Compound	Symmetry	Case	Method	Remark	Result
CoAgInSe3	Cm	-	optB86b-vdW	not the ground state	density of states within about 0.2 eV of the Fermi level 0.306 states/eV per atom; spin polarisation near the Fermi level -44.05 %; largest spin moment on one atom 2.209 μB
AgCoTe₄	P2/m	-	BLYP	-	density of states within about 0.2 eV of the Fermi level 0.465 states/eV per atom
InRh₃	Pm3̄m	on the lattice of Pt3In	HSE06	-	density of states within about 0.2 eV of the Fermi level 0.706 states/eV per atom; mean Fermi velocity 4.448 10⁵ m/s
Ag₂SiSnSr	I4mm	-	SCAN+rVV10	-	density of states within about 0.2 eV of the Fermi level 0.302 states/eV per atom
CoIr₂Ru₂	Immm	-	LDA	-	density of states within about 0.2 eV of the Fermi level 1.144 states/eV per atom; spin polarisation near the Fermi level 2.44 %; largest spin moment on one atom 0.394 μB
IrNiPt₂Ta₂Zn₂	C222	+1.6% biaxial strain in the (001) plane	LDA	-	density of states within about 0.2 eV of the Fermi level 0.605 states/eV per atom; energy relative to the unstrained cell 10.69 meV/atom; mean in-plane stress, positive in tension 7.395 GPa
Ru₂TaW₃	Cmmm	on the lattice of TaW3Ag2	rVV10	-	density of states within about 0.2 eV of the Fermi level 1.306 states/eV per atom
MoN₂Sc₃Sn₂	P3m1	-	BEEF-vdW	-	density of states within about 0.2 eV of the Fermi level 0.369 states/eV per atom
Na2Rh	Fm-3m	at 4 GPa	HSE06	doubtful: a missing or small moment may come from starting with too little spin, or none	density of states within about 0.2 eV of the Fermi level 0.304 states/eV per atom; largest spin moment on one atom 0.002 μB
LaNiTi₂	P4/mmm	-	r2SCAN	-	density of states within about 0.2 eV of the Fermi level 1.311 states/eV per atom; Drude plasma energy (mean over directions) 3.915 eV; Drude plasma energy (in the basal plane) 4.084 eV; Drude plasma energy (along c) 3.552 eV; resistivity times mean free path, ρλ (mean over directions) 10.03 10⁻¹⁶ Ω m²; resistivity times mean free path, ρλ (in the basal plane) 9.548 10⁻¹⁶ Ω m²
Ti4AuAsC2	P-6m2	-	r2SCAN+rVV10	-	density of states within about 0.2 eV of the Fermi level 0.669 states/eV per atom
CaGa₃LiRu	R3m	-1.5% biaxial strain in the (0001) plane	r2SCAN	-	density of states within about 0.2 eV of the Fermi level 0.565 states/eV per atom; mean in-plane stress, positive in tension -2.336 GPa
AlGeTa	P4/nmm	on the lattice of MgTaGe	optB88-vdW	-	density of states within about 0.2 eV of the Fermi level 0.507 states/eV per atom
S₂Se₂TaW	P3m1	+3% biaxial strain in the (0001) plane, other dimensions held	LAK	-	density of states within about 0.2 eV of the Fermi level 0.429 states/eV per atom
AsIn₂N	P3m1	-	WC	-	density of states within about 0.2 eV of the Fermi level 0.190 states/eV per atom; mean Fermi velocity 3.662 10⁵ m/s
VNbWC3	I4mm	+1% uniaxial strain along [100]	PBEsol	-	density of states within about 0.2 eV of the Fermi level 0.481 states/eV per atom; energy relative to the unstrained cell 1.411 meV/atom; uniaxial stress, positive in tension 4.526 GPa
CrO₃Zn	R3̄	-	r2SCAN+rVV10	-	density of states within about 0.2 eV of the Fermi level 0.569 states/eV per atom; spin polarisation near the Fermi level 100 %; largest spin moment on one atom 1.930 μB
ordered YTe₀.₅S₀.₅	P6₃/mmc	-	LAK	-	density of states within about 0.2 eV of the Fermi level 0.282 states/eV per atom
B3AlNSb3	R3m	-	vdW-DF-cx	-	density of states within about 0.2 eV of the Fermi level 0.268 states/eV per atom
AgAlNiZr	P3̄m1	-	LDA	-	density of states within about 0.2 eV of the Fermi level 0.497 states/eV per atom
Ti3CuN	P63/mmc	-	PBEsol	-	density of states within about 0.2 eV of the Fermi level 0.798 states/eV per atom; shear modulus (Hill average) 77.71 GPa; Young's modulus (Hill average) 199.7 GPa; elastic constant C11 299.5 GPa; elastic constant C12 95.84 GPa; elastic constant C13 75.62 GPa
AsLaPt	I4₁md	+1.5% biaxial strain in the (110) plane	PBEsol	-	density of states within about 0.2 eV of the Fermi level 0.494 states/eV per atom; energy relative to the unstrained cell 5.838 meV/atom; mean in-plane stress, positive in tension 2.722 GPa
La3Zn2	I4/mmm	-	PBEsol	-	density of states within about 0.2 eV of the Fermi level 1.014 states/eV per atom; shear modulus (Hill average) 23.33 GPa; Young's modulus (Hill average) 57.72 GPa; elastic constant C11 64.57 GPa; elastic constant C12 27.60 GPa; elastic constant C13 25.19 GPa
ordered Zr₀.₅Hf₀.₅S₁.₅Te₀.₅	P3m1	+0.5% biaxial strain in the (0001) plane	HSE06	-	density of states within about 0.2 eV of the Fermi level 0.131 states/eV per atom